## clean Si(001)-(2×1) with one Sn atom in the nearest equivalent top-layer site not bonded to the reaction site, reaction SiH2Cl2(g) → SiHCl2* + H* (dissociative adsorption) at the two atoms of one dimer (bare Si and bare Si), 2.36 nm² simulation cell
transition-state theory on r2SCAN+rVV10 results
remark: this method missed its lab check on barriers
lg(r/s⁻¹) per free surface site, gas → TS, 1 Torr, 400 °C: 2.4
lg(r/s⁻¹) per free surface site, gas → TS, 1 Torr, 600 °C: 2.2
lg(r/s⁻¹) per free surface site, gas → TS, 1 Torr, 800 °C: 2.1
lg(r/s⁻¹) per free surface site, gas → TS, 1 Torr, 1000 °C: 2.1
base-10 logarithm of the rate constant (s⁻¹) at 400 °C, with the adsorbed state as the initial state: 9.8
base-10 logarithm of the rate constant (s⁻¹) at 600 °C, with the adsorbed state as the initial state: 10.3